Within hybrid DFT (HSE06), C interstitial near the nitrided SiO2/4H-SiC interface on the polar faces (5.6 Å into the amorphous SiO2 from interface 2, the C face, (000-1), of 4H-SiC against nitrided SiO2, bonded to 2 O + 1 Si at charge +2, bonded to 1 O + 2 Si at charge -2) (remark: one site in one model; includes a wider rearrangement of the stack; its rebonding leaves an atom further out short of a bond; involves a charge that breaks a bond of the interface's own; the defect moves or rebonds away from this site; not converged with the cell's size; this method missed its lab check; includes rebonding) is found to have a vertical -2-to--1 level measured from the valence band maximum of 4H-SiC of 1.24 eV, a Franck-Condon shift in the final state of the -2 → -1 charge transition of 1.62 eV and a ΔQ = (Σ mi ΔR_i²)^½ between charge states -1 and -2 of 19.7 amu^½ Å.